Calculated properties

Ta0.38Si0.37Y0.25O1.03N0.69 glass / r²SCAN (remark: a learned potential made the glass) / theoretical E_g including tail states 2.76 eV
Al2O3-doped SiO2 glass (4.7 mol% Al2O3) / HSE (remark: a learned potential made the glass) / theoretical E_g including tail states 6.32 eV
amorphous Si14.1Mg11.7Ta9.7Al4.8O35.8N23.8 / HSE (remark: a learned potential made the glass) / theoretical E_g including tail states 3.70 eV
La2O3-Al2O3-SiO2 glass (30.4 mol% Al2O3 and 26.1 mol% SiO2, balance La2O3) / HSE (remark: a learned potential made the glass) / theoretical E_g including tail states 5.31 eV
La2O3-SiO2-Ta2O5-Al2O3 glass (36.1 mol% SiO2, 12.3 mol% Ta2O5 and 10.7 mol% Al2O3, balance La2O3) / r²SCAN (remark: a learned potential made the glass) / theoretical E_g including tail states 4.31 eV
Al2O3-Sc2O3-Ta2O5 glass (29 mol% Sc2O3 and 24 mol% Ta2O5, balance Al2O3) / HSE (remark: a learned potential made the glass) / theoretical E_g including tail states 5.09 eV
Si0.9Ti0.1O1.13N0.58 glass / HSE (remark: a learned potential made the glass) / theoretical E_g including tail states 2.70 eV
Si0.81Ta0.19O1.28N0.55 glass / HSE (remark: a learned potential made the glass) / theoretical E_g including tail states 3.45 eV
amorphous silicon lanthanum oxynitride (Si₀.₉₃La₀.₀₇O₁.₅₂₈N₀.₂₉₁) / HSE (remark: a learned potential made the glass) / theoretical E_g including tail states 5.20 eV
Y2O3-doped SiO2 glass (22 mol% Y2O3) / HSE (remark: a learned potential made the glass) / theoretical E_g including tail states 5.92 eV
amorphous Si80La20 oxide / HSE (remark: a learned potential made the glass) / theoretical E_g including tail states 5.70 eV
MgO-SiO2-Al2O3 glass (40.9 mol% SiO2 and 17 mol% Al2O3, balance MgO) / HSE (remark: a learned potential made the glass) / theoretical E_g including tail states 5.35 eV
amorphous silicon titanium oxide (Ti/(Si+Ti) = 0.1) / HSE (remark: a learned potential made the glass) / theoretical E_g including tail states 5.55 eV